Calculated properties

crystal, space group, system, functional, remark, result
AlFe2Zr2, "Immm, No. 71", uniaxial strain ∥ [100]: +3%, EAM (force field), -, volume 16.7 Å3/atom
CoFe2Pd, "Cmmm, No. 65", -, PBEsol+DMFT, -, computed energy gap 0.00 eV
KMnS2, I-4m2, -, DFT (r2SCAN), not the ground state, volume 23.2 Å3/atom
H4Rb2Zn, "I4/mmm, No. 139", -, DFT-PBEsol, without LO-TO splitting, highest-frequency Γ mode without LO–TO splitting 1097 1/cm
BaGe4Mg2SrZn4, "C2/m, No. 12", -, r²SCAN+D3(BJ)-ATM, doubtful: it includes the strain energy of another functional's geometry, heat of formation -0.39 eV atom⁻¹
Al3As2P, "P6_3mc, No. 186", -, GFN1-xTB (tight binding), -, isotropic shear modulus μ (Hill approximation) 31.04 GPa; E_VRH 80.88 GPa; elastic modulus C11 113.9 GPa; elastic modulus C12 52.96 GPa; elastic modulus C13 36.18 GPa; elastic modulus C33 137.0 GPa
BeHgS5Zn3, "R3m, No. 160", -, DFT-PBEsol, doubtful, ε_s 10.9
LaFeSi3, I4mm, -, mBEEF, -, volume 16.5 Å3/atom